Calculated properties

LiTiPtTl (F-43m); MACE-MPA-0 (machine-learned potential); energy of formation -0.4 eV/atom
YCo2NiB (P4/mmm); PET-OMat-S (machine-learned potential); energy of formation -0.4 eV/atom
Ta3MoAu2 (Amm2); rSCAN (remark: doubtful: it includes the strain energy of another functional's geometry); energy of formation -0.1 eV/atom
MgTaVO2F8 (Cm); optB88-vdW (remark: doubtful: it includes the strain energy of another functional's geometry); energy of formation -3.2 eV/atom
BiAlTe3 (P21/m); PET-OMAD-S+D3(BJ) (machine-learned potential); energy of formation -0.1 eV/atom
TlGaF6 (R-3); rev-vdW-DF2 (remark: doubtful: it includes the strain energy of another functional's geometry); energy of formation -2.3 eV/atom
Lu3As2Bi (P-3m1); r²SCAN; energy of formation -1.4 eV/atom
Ti3In (Pmmn); PET-OMat-S (machine-learned potential); energy of formation -0.1 eV/atom
Ca3YLu2Ir6 (Cmmm); r2SCAN+rVV10; energy of formation -0.6 eV/atom
Cs2Al2Sb2S (C2/m); LDA; energy of formation -0.7 eV/atom
MgTa2C (R-3m); PET-OMAD-S (machine-learned potential); energy of formation -0.3 eV/atom
ordered RuGe0.5Si0.5 (Fm-3m); GGA-PBEsol; energy of formation -0.5 eV/atom